diamond cubic Si (Fd-3m), Se on Si's site next to interstitial H, charge 0, spin 1/2, about C3v symmetry, nucleus: Si with 4 Si at 2.35 to 2.36 Å, 3.86 Å from the atom with the most spin, mean of 3 alike; PBEsol on HSE06 geometries (remark: the cell is far too small for this state; the isotropic part lacks core polarization); Si-29 contact hyperfine constant -19.5 MHz; ²⁹Si anisotropic hyperfine parameter b (with A∥ = a + 2b) -0.52 MHz
rutile GeO2, substitutional Rh on the Ge site, ground-state configuration in each charge state; HSE06 (remark: the supercell may bias an open shell's anisotropy; not checked against measurements); biaxial strain coefficient of the formation energy, (001) plane, tensile strain positive, charge state q = 0 -12 meV/%; strain derivative of the defect formation energy under uniaxial tension along [100], charge state 0 -3 meV/%
metathesis reaction SiHCl3 + SiF4 → SiCl3F + SiHF3 in the gas phase; transition-state theory with Eckart tunneling on CCSD(T)//ωB97X-D3(BJ) (remark: not checked against measurements); log10 k at 100 °C (high-pressure limit, k in cm³ molecule⁻¹ s⁻¹) -43.0; log10 k at 200 °C (high-pressure limit, k in cm³ molecule⁻¹ s⁻¹) -37.0; log10 k at 300 °C (high-pressure limit, k in cm³ molecule⁻¹ s⁻¹) -33.0; log10 k at 400 °C (high-pressure limit, k in cm³ molecule⁻¹ s⁻¹) -30.1
bare Cu(111), Zr atom (bonded to 4 N, and to Cu of the surface) of intact adsorbed Zr(NMe2)4, coverage 0.67 per nm²; r2SCAN on r2SCAN+rVV10 geometries; atoms-in-molecules (AIM) charge on Zr in the ground state 2.27 e; Bader charge of Zr with the core hole (hole charge included) 2.08 e; extra electrons in the adsorbate's Bader volumes with the core hole relative to the ground state (overestimate of charge transfer) 0.75
P (Cmce), black-phosphorus-type structure, axes a < c < b, in tension along [100], other stresses relaxed; r2SCAN+rVV10; length of the most stretched P–P bond at 0% tensile strain 2.211 Å; length of the most stretched P–P bond at 1% tensile strain 2.220 Å; length of the most stretched P–P bond at 2.5% tensile strain 2.234 Å; length of the most stretched P–P bond at 5% tensile strain 2.258 Å; length of the most stretched P–P bond at 7.5% tensile strain 2.282 Å; length of the most stretched P–P bond at 10% tensile strain 2.306 Å
amorphous In-Zn oxide (In:Zn = 1:2), O atom (bonded to 2 In and 1 Zn; to 3 In and 1 Zn without the defect; 3.26 Å from the defect) at an O vacancy (charge 0; the missing O was bonded to 2 In and 2 Zn; nearest metals In at 1.7 Å, Zn at 2.1 Å, Zn at 2.4 Å, In at 2.6 Å and Zn at 3.2 Å); r²SCAN (remark: not checked against measurements; a learned potential made the glass; it may ionize in a larger cell; with the core hole its sign may differ); ΔE_B(O 1s, initial state) with respect to the pristine-film O average -0.09 eV; initial-state contribution to the O 1s binding energy shift, referenced to the same atom with no defect present 0.07 eV
a shorted capacitor of wurtzite Al0.86B0.14N (0001) between N-ended NbN(111) electrodes, 8 cation planes thick, ordered alloy with zigzag chains of the rarer cation, rock-salt NbN strained to fit the film, single domain; PBEsol with a finer k-mesh on r2SCAN+rVV10 geometries (remark: the same calculation in r2SCAN+rVV10 missed its lab check; an electrode reconstructed; an interface reacted; includes any change in the interface's bonding); change in electron Schottky barrier height on polarization reversal (P away from minus toward the electrode) 0.94 eV
gas-phase reaction Ti(CH3)Cl3 + HCOOH → Ti(HCOO)(CH3)Cl2 + HCl; collision-limit rate theory on PBE0-D3(BJ)//ωB97X-D3(BJ) (remark: the same calculation in ωB97M-V missed its lab check on rates; no saddle was found, and the real rate may be far lower; a second search found a slower path, over a saddle); upper bound on log10 k_HPL at 100 °C (k in cm³/molecule/s) -13.3; upper bound on log10 k_HPL at 200 °C (k in cm³/molecule/s) -12.6; upper bound on log10 k_HPL at 300 °C (k in cm³/molecule/s) -12.1; upper bound on log10 k_HPL at 400 °C (k in cm³/molecule/s) -11.8
cleavage of hydrogen from surface-bound SiHF, with SiF and H both staying adsorbed, on Mo5Si3(110) terminated by silicon; harmonic transition-state theory on RPBE//rev-vdW-DF2 (remark: the barrier may be too low, as DFT didn't follow the whole path); log10 k_fwd (s⁻¹) at 200 °C 7.7; log10 k_fwd (s⁻¹) at 300 °C 8.5; log10 k_fwd (s⁻¹) at 400 °C 9.1; log10(k_rev/s⁻¹) at 300 °C, per site at unit coverages 7.0
amorphous Ga-Zn-O with Ga:Zn = 1:5, Ga atom (bonded to 4 O; 2.49 Å from the defect) at an O vacancy (charge +2; the missing O was bonded to 1 Ga and 3 Zn; nearest metals Zn at 1.8 Å, Zn at 2.1 Å, Zn at 2.3 Å, Ga at 2.5 Å and Zn at 3.2 Å); LAK on r2SCAN geometries (remark: such values missed their lab check; a learned potential made the glass); NQCC C_Q for Ga-71 18.2 MHz
amorphous In2O3, In atom (bonded to 6 O; 3.95 Å from the defect) at an O vacancy holding two H (charge 0; as two H on metals; the missing O was bonded to 4 In; nearest metals In at 2.1 Å, In at 2.2 Å, In at 2.4 Å, In at 2.9 Å and In at 3.9 Å); HSE06 on r2SCAN geometries (remark: such values missed their lab check, which had only other elements; a learned potential made the glass); ¹¹⁵In NQCC (C_Q) -161 MHz
reaction Ru(cymene)(chd)* → Ru(cymene)* + chd* on Ru(0001) precovered with 5.0 O per nm², 1.59 nm² cell, chd: 1,3-cyclohexadiene, cymene: p-cymene; harmonic transition-state theory on optB88-vdW//rev-vdW-DF2 (remark: the same calculation in rev-vdW-DF2 missed its lab check on clean surfaces' barriers; the barrier may be too high, as the path starts above the reactants' lowest state; the path may rise further; only an estimate, as no saddle converged; may be too fast, as any rise to the separated fragments isn't counted); log10 k_fwd (s⁻¹) at 200 °C -2.0; log10 k_fwd (s⁻¹) at 300 °C 0.6; log10 k_fwd (s⁻¹) at 400 °C 2.5